trigonal In3Ga3P4Sb2 [P3m1], under +3% shear between [11-20] and [1-100]; PBEsol (remark: without LO-TO splitting); maximum zone-center phonon frequency (no LO-TO splitting) 354 cm^-1
monoclinic Ag3PdNi [P2/m], 8 GPa; EAM (force field) (remark: without LO-TO splitting); maximum zone-center phonon frequency (no LO-TO splitting) 243 cm^-1